Computed values

Crystal & System & Theory & Ga-Cl distance (center to ligand) [Å] & Ga-N distance [Å] & Cl-Ga-Cl angle [degrees] & Cl-Ga-N angle [degrees] \\
\hline
gaseous GaCl2(hmds)⁺ & doublet, cation of: (bis(trimethylsilyl)amido)dichlorogallium & ωB97X-D3(BJ) & 2.090 & 1.908 & 130 & 115 \\